DFT results

InGa₃P₂As₂ (space group Amm2) was studied in DFT (LDA), where its volume equals 22.1 Å3/atom. NaSnIrH₆ (space group P3m1) was studied in DFT (PBEsol), where its volume equals 10.7 Å3/atom. Within DFT (r2SCAN), Cd₃Hg₂S₄Te (space group R3m) is found to have a volume of 27.4 Å3/atom. Within TM, BaSr₂Cd₂O₅ (space group C2/m) is found to have a volume of 16.2 Å3/atom.